Crystal	Space group	Case	Theory	Remark	Result
RbInGeBr<sub>6</sub>	#149	-	DFT-PBEsol	-	formation energy -1.1 eV/atom
RbInSe	#63	+2% strain applied along the [010] axis	MACE-MPA-0 (machine-learned potential)	-	energy relative to the unstrained cell 1.256 meV/atom; uniaxial stress, positive in tension 0.560 GPa
Fe3Se	Cmcm	-	SevenNet-0 (machine-learned potential)	doubtful: it relaxed to a cell whose proportions differ from the given one's by over 8%	formation energy 0.0 eV/atom
Ba<sub>2</sub>SrCaSe<sub>4</sub>	#10	-	hybrid DFT (HSE06)	-	theoretical band gap 2.8 eV